HSE06 hybrid DFT gives a H_{O} center in ferroelectric lithium tantalate (remark: this method missed its lab check on levels) a luminescence band width at 300 K for capture of a hole by the defect with charge 0 of 0.72 eV. HSE06 hybrid DFT predicts that interstitial Mo in ZrO2 (space group P42/nmc) (remark: a lower state may be missing; a charge may not be stable; this method missed its lab check on levels) has a spectral width of the emission at T = 300 K (e⁻ capture, initial q = +3) of 0.60 eV. HSE06 hybrid DFT gives a Cr_{Mg} center in periclase (magnesium oxide) (remark: this method missed its lab check on levels) a luminescence band width at 300 K for capture of a hole by the defect with charge 0 of 0.85 eV. HSE06 hybrid DFT predicts that interstitial Ru in BN (space group F-43m) (remark: a lower state may be missing; a charge may not be stable; this method missed its lab check on levels) has a luminescence band width at 300 K for capture of a hole by the defect with charge +1 of 0.69 eV. HSE06 hybrid DFT predicts that a Ru_{i} center in ferroelectric lithium niobate (space group #161) (remark: a lower state may be missing; the guest may have taken a host atom's site; this method missed its lab check on levels) has a luminescence band width at 300 K for capture of a hole by the defect with charge +3 of 0.71 eV. DD-RSH-CAM predicts that a Mo_{Hf} center in monoclinic hafnium oxide (space group #14) has a spectral width of the emission at T = 300 K (e⁻ capture, initial q = +1) of 0.77 eV. HSE06 hybrid DFT gives a Hf_{Pb} center in tetragonal perovskite lead titanate a luminescence band width at 300 K for capture of a hole by the defect with charge +1 of 0.65 eV. HSE06 hybrid DFT predicts that an As_{S} center in zinc-blende cadmium sulfide (space group #216) (remark: not checked against measurements) has a spectral width of the emission at T = 300 K (e⁻ capture, initial q = 0) of 0.35 eV.